DFT results

r2SCAN gives a Sb-for-Si substitution (SbSi) in Al3SrSi in No. 107 (site fraction 1/5) an average DOS within approximately ±0.4 eV of the Fermi level of 0.388 states/eV per atom.